We ran r2SCAN molecular dynamics on the recoil ejection of SiF from the surface of clean Si(100)-p(2×2) buckled-dimer surface after addition of 1.7 F atoms per nm² (single trajectory, recoil energy 8.285 eV, whole SiF group kicked along the outward surface normal, 3 Si–Si bonds to the surface, group's Si atom 1.51 Å below the topmost atom, 1.18 nm² cell, 0 K) and found that its sphere-integrated magnetic moment on the SiF fragment after 99.76 fs is 0.22 μ_B and its sphere-integrated magnetic moment on the SiF fragment after 122.62 fs is 0.26 μ_B.